Calculated properties

[rVV10] Al6N5As (space group R32): hole effective mass mh* harmonically averaged over directions = 0.299 m₀
[r2SCAN meta-GGA] TaWMoS6, 2D slab: density of states within about 0.2 eV of the Fermi energy = 0.299 states/eV per atom
[PBE+D3(BJ)] W3ReS5Se3 (space group P3m1): formation enthalpy = -0.66 eV per atom
[r2SCAN meta-GGA] NaBiSn2O6 (space group P4mm): formation enthalpy = -1.67 eV per atom
[optB88-vdW] Ba2TiNbO6 (space group P4/mmm), +1% (001) biaxial strain: density of states within about 0.2 eV of the Fermi energy = 0.225 states/eV per atom, total energy per atom referenced to zero strain = 2.553 meV/atom, average in-plane stress (tensile positive) = 3.353 GPa
[PBE+SOC] ZrTaSi2 (space group R-3m): density of states within about 0.2 eV of the Fermi energy = 0.595 states/eV per atom, average Fermi velocity = 4.134 10⁵ m/s
[DFT (PBEsol)] NaBrF6 (space group R-3) (remark: without LO-TO splitting): highest phonon wavenumber at q = 0 (without LO–TO splitting) = 559 1/cm
[r2SCAN meta-GGA] rutile TaO2 (space group P42/mnm): density of states within about 0.2 eV of the Fermi energy = 0.378 states/eV per atom
[DFT (PBE)] RhAuRuAl (space group Pmmm), at 9 GPa: density of states within about 0.2 eV of the Fermi energy = 0.702 states/eV per atom, average Fermi velocity = 3.886 10⁵ m/s
[SevenNet-l3i5 (machine-learned potential)] PdRuSi2 (space group Pmc21): bulk modulus = 176 GPa
[DFT (PBE)] Hg2Zn2S3Se (space group Pm): mass density = 6.048 g/cm3, ⟨dNN⟩ = 2.451 angstrom, unit-cell parameter a = 6.787 angstrom, cell parameter along the b axis = 4.064 angstrom, c-axis length = 7.039 angstrom, cell angle beta (conventional cell) = 90.03 deg
[DFT (PBEsol)] Hf2ZrTiSe8 (space group I-4): formation enthalpy = -1.01 eV per atom
[DFT (PBEsol)] Hf2AuAl3 (space group R-3m), +2.4% biaxial strain in the (11-20) plane, other dimensions held: density of states within about 0.2 eV of the Fermi energy = 0.698 states/eV per atom
[GW (G₀W₀@PBE)] GeSi3 (space group R3m), -1% (0001) biaxial strain: computed bandgap = 0.98 eV
[DFT (PBE)] ZrTiN2 (space group R-3m), at 20 GPa: cell volume per atom = 10.2 Å3/atom
[r2SCAN meta-GGA] Cr2WVN4 (space group P3m1) (remark: doubtful: it includes the strain energy of another functional's geometry): formation enthalpy = -0.63 eV per atom